DFT results

Calculations on bilayer MoSe2 (0° twist, sliding from AbA BcB to AbA CaC) (at 4 GPa vertical pressure, sites listed from the bottom up, capitals for anions) with optB86b-vdW (remark: not checked against measurements; sensitive to the choice of valence shells) yield a shear domain-wall energy per unit length in the FK model of 1.438 eV/nm, a tensile domain wall energy (Frenkel-Kontorova model) of 2.298 eV/nm and a tensile domain wall width (Frenkel-Kontorova model) of 3.79 nm.